[ωB97M-V//r2SCAN+rVV10] fluorinated α-Al₂O₃(0001) with 10.2 F/nm², ligand transfer F* + HI → I* + HF, which hands I to a top Al atom (originally bonded to 2 O and 2 F), 1.37 nm² surface cell (remark: not checked against measurements; the starting site has a lower form): initial-state adsorption energy E_ads (negative values indicate binding) = -0.34 eV, E_rxn, isolated reactants to isolated products = 0.24 eV, ΔE_rxn (separated reactants → adsorbed products, before desorption) = 0.06 eV, desorption energy (E_des) of the gas-phase product = 0.17 eV
[rev-vdW-DF2//r2SCAN+rVV10] (101)-oriented alpha-cristobalite SiO₂ with a silanol number of 4.9 OH/nm2 (all single silanols), reaction Mg-O-H* + LaCp3 → Mg-O-La(C5H5)2* + CpH (next cycle's ligand exchange; following O-H* + MgCp2 → O-Mg(C5H5)* + CpH and then O-Mg(C5H5)* + H2O → O-Mg(OH)* + CpH; the grafted Mg is bonded to two O and one OH of the surface), 1.63 nm² supercell (remark: not checked against measurements; the reference surface relaxed to a lower form; the starting fragment isn't quite the equation's): initial-state adsorption energy ΔE_ads (negative if energetically favourable) = -1.22 eV, E(separated products) − E(separated reactants) = -1.04 eV, energy of the adsorbed products relative to the separated reactants, prior to desorption = -1.33 eV, desorption energy E_des of the gaseous product = 0.29 eV
[rev-vdW-DF2//r2SCAN+rVV10] Si(111)(2×2) surface reconstructed with adatoms and rest atoms, no adsorbates, etch step CH2F2(g) → CH2F (on 1 Si) + F (on 1 Si) (CH2F2 breaking its C-F bond), 1.54 nm² surface cell (remark: not checked against measurements): initial-state adsorption energy E_ads (negative values indicate binding) = -0.25 eV, ΔE_rxn (separated reactants → product) = -3.04 eV
[rev-vdW-DF2//r2SCAN+rVV10] Ge(100)-(2×1), with one H on each dimer atom, etch step (*Ge)2(*GeH)Ge(NH2) + H2O(g) → (*Ge)2Ge(NH2)(OH) + *GeH2 (H2O breaking the Ge-Ge dimer bond), 1.28 nm² cell (remark: not checked against measurements): binding energy of the reactant to the surface (negative if bound) = -0.41 eV, ΔE (separated reactants → product) = -0.04 eV
[HSE06-D3(BJ)//r2SCAN+rVV10] hydroxylated m-HfO₂(1̄11) with 2.3 terminal and 2.3 bridging OH per nm², reaction O-H* + PCl3 → O-PCl2* + HCl (first ligand exchange), 1.31 nm² supercell (remark: not checked against measurements): initial-state adsorption energy ΔE_ads (negative if energetically favourable) = -1.00 eV, E(separated products) − E(separated reactants) = -1.42 eV